Calculated properties

amorphous oxide of In and Ga in the atomic ratio 1:5, Ga atom (bonded to 5 O; 3.12 Å from the defect) at interstitial H (charge -1; as H on metal; nearest metals Ga at 1.6 Å, Ga at 1.7 Å, Ga at 2.7 Å, Ga at 3.1 Å and Ga at 3.1 Å) / r2SCAN (remark: not checked against measurements; a learned potential made the glass; usually not the lowest form at this charge; without the cell's charged background, about 0.2 eV higher per unit of positive charge; with the core hole its sign may differ) / initial-state Ga 1s core-level shift (CLS) from the mean Ga binding energy in the defect-free film: -0.41 eV / Ga 1s binding energy shift in the initial-state approximation, relative to the same atom without the defect: -0.20 eV
vapor-phase conversion of NbH$_2$Cl$_3$ and SiH$_4$ into NbH$_3$Cl$_2$ and SiH$_3$Cl by exchange of ligands / PBE0-D3(BJ)//ωB97X-D3(BJ) (remark: not checked against measurements) / ΔH$_r$(T = 298 K): 44.4 kJ/mol
Ge-Ge bond cleavage by HF in the germanium cluster model GeH$_2$(GeH$_3$)-GeH$_3$ in water, 4 further explicit waters, etchant at 1 mol/L, direct path with no adduct / LC-ωPBE-D3(BJ)/SMD//B3LYP-D4 (remark: this method missed its lab check; a structure keeps a stray imaginary mode) / transition-state free energy relative to infinitely separated reactants at 25 °C (Ge–F bond forms as Ge–Ge bond breaks, with 4 H transfers): 163.0 kJ/mol
monoclinic ZrO2 (space group P21/c), Se on O's site, on the O site with 3 Zr neighbours at a mean 2.09 Å, net spin 0 μB at charge +4 and 1 μB at charge +3, in a metastable form at charge +4 / r2SCAN (remark: it has rearranged away from the named sites; one charge is never the lowest (negative U); such values missed their lab check) / E$_{rel}$ (q = +4, from the q = +3 geometry): 1.68 eV / Huang–Rhys factor for lattice relaxation after the charge-state change +3 → +4, evaluated in charge state +4: 33 / effective vibrational energy ħΩ of the charge +4 state along the +4/+3 configuration coordinate: 48 meV / E$_{rel}$ (q = +3, from the q = +4 geometry): 1.56 eV / Huang–Rhys factor for lattice relaxation after the charge-state change +4 → +3, evaluated in charge state +3: 65 / effective vibrational energy ħΩ of the charge +3 state along the +4/+3 configuration coordinate: 21 meV
Os + Tl system (two neutral atoms in free space), lowest electronic state found, head-on collision, by centre-of-mass energy / scalar-relativistic ωB97M-V (remark: not checked against measurements; lacks spin-orbit coupling, which matters here) / minimum approach distance at an energy of 1 eV: 2.124 Å / minimum approach distance at an energy of 3 eV: 2.015 Å / minimum approach distance at an energy of 10 eV: 1.820 Å / minimum approach distance at an energy of 30 eV: 1.577 Å / minimum approach distance at an energy of 100 eV: 1.289 Å
gas-phase dissociative ionization e⁻ + LaCl3(PMe3) → LaCl2(PMe3)⁺ + Cl + 2 e⁻ / r2SCAN-D4//ωB97X-D3(BJ) (remark: not checked against measurements) / thermodynamic threshold energy at 0 K: 10.48 eV
gas-phase dissociative ionization e⁻ + NiMe2(cod) → NiMe(cod) + CH3⁺ + 2 e⁻, cod: 1,5-cyclooctadiene / B2GP-PLYP-D3(BJ)//ωB97X-D3(BJ) (remark: not checked against measurements; spin-contaminated) / thermodynamic threshold energy at 0 K: 12.19 eV
α-Ga2O3 (space group R-3c), Ir on Ga's site / HSE06 / emission FWHM at 300 K for hole capture in charge state 0: 0.61 eV